Computed values

Ba3Pt2As4 (space group C2/m) / r2SCAN+rVV10 / number of 5p electrons per barium atom in filled states 6.0 / EF-referenced center of mass of the occupied Ba 5p partial DOS -13.44 eV / number of 5d electrons per platinum atom in filled states 9.2 / EF-referenced center of mass of the occupied Pt 5d partial DOS -3.16 eV / number of 4s electrons per arsenic atom in filled states 1.7 / EF-referenced center of mass of the occupied As 4s partial DOS -11.07 eV
perovskite-type BRh₃Y (space group #221) / r2SCAN / number of 4d electrons per yttrium atom in filled states 1.9 / EF-referenced center of mass of the occupied Y 4d partial DOS -2.61 eV / number of 4d electrons per rhodium atom in filled states 8.3 / EF-referenced center of mass of the occupied Rh 4d partial DOS -2.55 eV / number of 2p electrons per boron atom in filled states 2.4 / EF-referenced center of mass of the occupied B 2p partial DOS -4.32 eV
Am₃O₆Rb₂ (space group #12) / r2SCAN / number of 2p electrons per oxygen atom in filled states 4.8 / EF-referenced center of mass of the occupied O 2p partial DOS -3.78 eV
CuLa₂Ni₁₆ (space group #160) / r2SCAN / number of 5d electrons per lanthanum atom in filled states 2.5 / EF-referenced center of mass of the occupied La 5d partial DOS -2.93 eV / number of 4f electrons per lanthanum atom in filled states 0.2 / EF-referenced center of mass of the occupied La 4f partial DOS -1.90 eV / number of 3d electrons per nickel atom in filled states 8.8 / EF-referenced center of mass of the occupied Ni 3d partial DOS -2.06 eV
Au₄CuGeZn₂ (space group #166) / r2SCAN / number of 4s electrons per germanium atom in filled states 1.8 / EF-referenced center of mass of the occupied Ge 4s partial DOS -8.40 eV / number of 4p electrons per germanium atom in filled states 3.2 / EF-referenced center of mass of the occupied Ge 4p partial DOS -4.13 eV
AgBr₉Cs₃Tl₂ (space group #164) / r2SCAN+rVV10 / number of 5p electrons per cesium atom in filled states 6.0 / EF-referenced center of mass of the occupied Cs 5p partial DOS -7.88 eV / number of 6s electrons per thallium atom in filled states 1.4 / EF-referenced center of mass of the occupied Tl 6s partial DOS -5.81 eV / number of 6p electrons per thallium atom in filled states 1.3 / number of 4d electrons per silver atom in filled states 9.8
Ba₃Cu₂ (space group #164) / r2SCAN / number of 5p electrons per barium atom in filled states 6.0 / EF-referenced center of mass of the occupied Ba 5p partial DOS -14.44 eV / number of 3d electrons per copper atom in filled states 9.9 / EF-referenced center of mass of the occupied Cu 3d partial DOS -2.80 eV
AsP₃ (space group #8) / r2SCAN+rVV10 / number of 4s electrons per arsenic atom in filled states 1.7 / arsenic 4s band centre (filled states only, valence band top at zero) -11.27 eV / number of 4p electrons per arsenic atom in filled states 3.1 / arsenic 4p band centre (filled states only, valence band top at zero) -4.66 eV / number of 3p electrons per phosphorus atom in filled states 3.3 / phosphorus 3p band centre (filled states only, valence band top at zero) -4.74 eV
Au₂Ca₈Rh (space group #12) / r2SCAN / number of 4d electrons per rhodium atom in filled states 9.1 / EF-referenced center of mass of the occupied Rh 4d partial DOS -1.80 eV / number of 5d electrons per gold atom in filled states 9.8 / EF-referenced center of mass of the occupied Au 5d partial DOS -4.74 eV
ZrTi2Pd4Sb4 (space group Pm) / r2SCAN / number of 5s electrons per antimony atom in filled states 1.6 / EF-referenced center of mass of the occupied Sb 5s partial DOS -10.16 eV / number of 5p electrons per antimony atom in filled states 3.6 / EF-referenced center of mass of the occupied Sb 5p partial DOS -3.61 eV
LaNi₁₀Si₂ (space group #71) / r2SCAN / number of 3p electrons per silicon atom in filled states 3.1 / EF-referenced center of mass of the occupied Si 3p partial DOS -4.59 eV
Cu₂O₅Se (space group #12) / r2SCAN+U / number of 3d electrons per copper atom in filled states 9.2 / copper 3d band centre (filled states only, valence band top at zero) -3.24 eV / number of 4p electrons per selenium atom in filled states 1.4 / selenium 4p band centre (filled states only, valence band top at zero) -6.45 eV / number of 2p electrons per oxygen atom in filled states 5.0 / oxygen 2p band centre (filled states only, valence band top at zero) -3.28 eV